| formula | space group | system | theory | remark | result |
|---|---|---|---|---|---|
| aqueous scission of the scandium–oxygen bond in ScF2(H2O)-OSc(OH)2(H2O) (a molecular model for Sc2O3) by HF in the presence of H3O⁺ | - | microsolvated by 3 additional H2O, c(preassociated etchant) = 1 mol/L, entering ligand first adds to the metal center | r2SCAN-D4/SMD//B3LYP-D4 | this method missed its lab check; includes the metal's uptake of water; the metal may hold too few waters; forms with a further bridge, which can be much lower, were left out | Gibbs free energy of association of the separated reactants into the reactant complex at 25 °C -138.1 kJ/mol; ΔG of TS1 for Sc-F bond formation at 25 °C with respect to the separate reactants -129.0 kJ/mol; relative Gibbs energy ΔG of the intermediate (bond uncleaved, incoming non-water group bound to the metal, 25 °C, separated reactants as zero) -182.2 kJ/mol; ΔG of TS2 vs. separated reactants (Sc–O cleavage, 25 °C) -138.5 kJ/mol; relative free energy of the product complex (PC) at 25 °C, with the sum of the isolated reactants set to zero -158.9 kJ/mol |
| ruthenium monoaluminide | Pm-3m | pair of oxygen interstitials, CsCl-type structure, 108-site supercell | RPBE on rescaled r2SCAN geometries | not checked against measurements; the interaction reaches far, so further shells and periodic images may matter | Eb of the most stable configuration found (Eb > 0 for attraction) -0.152 eV |
| BF3 adsorbed on hydroxylated anatase TiO2(001), with 4.7 terminal OH per nm² | - | coverage 0.78 per nm², intact | r2SCAN+rVV10 | the real surface's reconstruction is left out | shortest B(adsorbate)-O(surface) bond length 1.55 Å; minimum H-bond length, surface O-H···F (H···acceptor distance) 1.80 Å; largest change in boron-fluorine bond length on adsorption 0.086 Å |
| amorphous phase of InGaZnO4 (270 K/ps quench) | - | O atom (bonded to 2 In and 1 Ga at 1.83 to 2.12 Å), defect-free, melt-quenched sample 2 | r2SCAN with semicore states | such values missed their lab check; a learned potential made the glass | ¹⁷O quadrupolar coupling constant C_Q 4.68 MHz |
| zinc monoxide | - | Zn(i)-N(O) complex, charge +2, spin 1/2, about C1 symmetry, nucleus: Zn with 3 O at 1.95 to 1.97 Å and 1 N at 2.09 Å, 2.09 Å from the atom with the most spin | HSE06 | the isotropic part lacks core polarization | ⁶⁷Zn A-tensor principal value closest to zero 0.32 MHz; ⁶⁷Zn principal hyperfine coupling constant (intermediate in magnitude) -16.8 MHz; zinc-67 hyperfine interaction along the principal axis of strongest coupling -19.6 MHz |
| amorphous gallium zinc oxide with an atomic Ga:Zn ratio of 5:1 | - | H atom (of a hydroxyl; nearest O at 0.972 and 2.19 Å; its O has Ga at 1.86 Å (which has 4 O), Zn at 2.15 Å (4 O)) at interstitial H (charge -1; as a hydroxyl; nearest metals Ga at 2.3 Å, Zn at 2.8 Å, Ga at 3.0 Å, Ga at 3.1 Å and Ga at 3.1 Å) | LAK on r2SCAN geometries | such values missed their lab check, which had only other elements; a learned potential made the glass; metals trap two of the electrons, and in HSE06 such forms are almost never as stable as charge +1 | ²H quadrupole coupling C_Q (eQV_zz/h) 0.280 MHz; ηQ 0.06 |
| a-SiO2 with a surface OH coverage of 4.1 per nm² | - | reaction O-H* + SiCl4 → O-SiCl3* + HCl, surface cell area 1.45 nm², p = 10 Pa | transition-state theory on optB88-vdW//r2SCAN+rVV10 | not checked against measurements; one patch of a glass that a learned potential made; the slab has a lower form | Arrhenius activation energy of the gaseous product's desorption step, 250 °C 0.29 eV; log10 k_des (k_des in s⁻¹) for the gaseous product at 250 °C 12.5 |
| Si–Cl bond-breaking reaction in the aqueous acid hydrolysis of SiCl2(OH)-Cl by H3O⁺ | - | extra explicit waters: 3, etchant: 1 M, mechanism: associative | ωB97M-V/SMD//B3LYP-D4 | this method missed its lab check; probably too high, as the hydronium must stay beside the bond | Gibbs free energy of association of the separated reactants into the reactant complex at 25 °C 34.1 kJ/mol; ΔG of TS1 for Si-O bond formation at 25 °C with respect to the separate reactants 71.4 kJ/mol; Gibbs free energy at 25 °C of adduct intermediate Int1 referenced to the infinitely separated reactants 67.3 kJ/mol; relative Gibbs energy of the adduct INT2 (25 °C, separated reactants as zero) 61.9 kJ/mol; ΔG‡ for Si-Cl bond cleavage via TS3 measured from the separated reactants at 25 °C 66.8 kJ/mol; relative free energy of the product complex (PC) at 25 °C, with the sum of the isolated reactants set to zero 29.1 kJ/mol |
| InPt2Zr | Fm-3m | r2SCAN lattice parameters and atomic positions | r2SCAN with spin–orbit coupling | the lattice has imaginary phonons at 295 K in one or more functionals | specific Sharvin conductance, (001) plane 0.664 ×10¹⁵ S/m²; specific Sharvin conductance, (110) plane 0.727 ×10¹⁵ S/m²; specific Sharvin conductance, (111) plane 0.778 ×10¹⁵ S/m² |
| bare Al(111) surface | - | reaction SiMe3(NMe2) → SiMe3* + NMe2* (dissociative adsorption), 1.10 nm² simulation cell | RPBE//r2SCAN+rVV10 | not checked against measurements | adsorption energy before reaction (negative if bound) 0.43 eV; reaction energy from separated reactants to product 0.96 eV |
| elemental rhodium | Fm-3m | {100}-microfaceted close-packed step (A step) on the (111) surface, no reconstruction, monolayer-high, from the (335) vicinal surface with 8.5 Å wide terraces | r2SCAN+rVV10 on rescaled PBEsol geometries | such dipoles came out smaller than the few measured ones | dipole moment per step-edge period μ_step (positive for a work function decrease) 0.150 D |
| HfZrO4 | Pc | Al on Hf's site, polar orthorhombic phase, Hf and Zr in alternate (001) planes, charge +1, spin 1, about C1 symmetry, nucleus: O with 1 Al at 1.88 Å and 2 Zr at 2.06 to 2.22 Å, 2.61 Å from the atom with the most spin | r2SCAN on HSE06 geometries | a lower, rearranged state exists; the sign means little, as η is near 1 | oxygen-17 quadrupole coupling constant (QCC) -2.35 MHz |
| hydrogenated amorphous silicon carbonitride (SiCN:H) with 39% H (modelled as Si36N22C28H54) | - | reaction Si-CH3 + HBr → Si-Br + CH4 of one molecule with one Si-CH3 bond, at one 1.87 Å bond picked for a low transition state, with the attacked Si bonded to 1 N and 3 C, and the leaving C to 3 H and 1 Si at angles of 111°, 111° and 112° to the bond | transition-state theory on r2SCAN+rVV10 | not checked against measurements; the glass is a bond-switching model; the highest of 2 saddles; a higher saddle may lie on the way; no tunnelling or back reaction | log10(A/s⁻¹) at 900 °C (ZPE term included in A) 12.3 |
| thermal Ru ALD on the Ru(0001) surface with bis(cyclopentadienyl)ruthenium as precursor and O3 followed by H2 as co-reactants | - | doses: 10 Pa for 2 s then 100 Pa for 10 s then 100 Pa for 10 s, with 5 s purges | a mean-field microkinetic model on r2SCAN+rVV10//rev-vdW-DF2 (worse than guessing on published processes) | this model missed its lab check; the model has no sink for the precursor's carbon, so any that stays limits growth; no growth of Ru, with solid C favoured; that may be false, as this functional puts deposition too far uphill | net GPC (Ru, 200 °C) 0.00 atoms/nm² |
| the gas-phase ion-pair formation e⁻ + Nb(NtBu)Br3 → Nb(NtBu)Br2⁺ + Br⁻ + e⁻ | - | - | B2GP-PLYP-D3(BJ)//ωB97X-D3(BJ) | not checked against measurements | thermodynamic energy threshold E_thr at 0 K 8.17 eV |
| CF3CHO(ads) → CF3CO(ads) + H(ads) on the Ir(211) surface | - | - | r2SCAN+rVV10//rev-vdW-DF2 | the same calculation in rev-vdW-DF2 missed its lab check | intrinsic activation energy of the surface step, from the adsorbed reactant 0.20 eV; transition-state energy referenced to the vapor-phase reactant -2.02 eV |
| AlHBr → AlBr + H (gas phase) | - | - | ωB97M-V//ωB97X-D3(BJ) | not checked against measurements | ΔE_diss(0 K) 1.36 eV |
| gas-phase DI process e⁻ + Co(CO)2 → 2e⁻ + Co(CO)⁺ + CO | - | - | B2GP-PLYP-D3(BJ)//ωB97X-D3(BJ) | not checked against measurements; spin-contaminated | thermodynamic energy threshold E_thr at 0 K 9.48 eV |
| monoclinic gallium sesquioxide | - | Ni(Ga), 6-fold O-coordinated Ga site, mean distance 2.00 Å, total magnetic moment 0 μB for q = +1 and 1 μB for q = 0 | HSE06 | - | (+/0) charge transition level above the VBM 1.04 eV; (+/0) charge transition level below the CBM 3.17 eV |
| wurtzite GaN containing 16.7 at.% gadolinium relative to total cations | - | (0001) epitaxial film, +2% biaxial strain, alloy modeled by one Ga40Gd8N48 SQS | PBEsol | not checked against measurements | longitudinal acoustic velocity along c (open circuit) 6.43 km s⁻¹ |
| clean GaN (10-10) | - | reaction Si (adatom) + Ga (top layer) → Si (top layer) + Ga (adatom) (an adatom's exchange into the top layer), 1.32 nm² simulation cell | transition-state theory on HSE06-D3(BJ)//r2SCAN+rVV10 | not checked against measurements | log10 of k in 1/s for the activated step at a temperature of 700 °C 6.8; log10 of k in 1/s for the activated step at a temperature of 900 °C 7.6; log10 of k in 1/s for the activated step at a temperature of 1100 °C 8.2 |
| two-atom system of uncharged Ga and Sn in free space | - | lowest electronic state found, relative to the separated-atom limit | scalar-relativistic ωB97M-V | not checked against measurements | E_int at R = 0.3 Å 9485.5 eV; E_int at R = 0.35 Å 6365.6 eV; E_int at R = 0.4 Å 4481.1 eV; E_int at R = 0.45 Å 3191.3 eV; E_int at R = 0.5 Å 2270.1 eV; E_int at R = 0.6 Å 1234.6 eV |
| H-covered Ge(001)-2×1, with its top layer of Si | - | band of the wag of SiH2 bonded to two Ge (2 modes per cell) at the reacting site before the step H* + H* → H2(g) (with both atoms from the first of two neighbouring top atoms that aren't dimerised (SiH-H and SiH-H); each site atom also has an outer H), 2.6 nm² cell | PBEsol | - | intensity-weighted mean harmonic frequency 619 cm-1 |
| amorphous gallium zinc oxide with an atomic Ga:Zn ratio of 1:5 | - | Zn atom (bonded to 4 O at 1.89 to 2.13 Å) (the higher in coupling of 2 such), defect-free, melt-quenched sample 1 | r2SCAN | such values missed their lab check; a learned potential made the glass | zinc-67 quadrupolar coupling C_Q 34.4 MHz; ηQ 0.10 |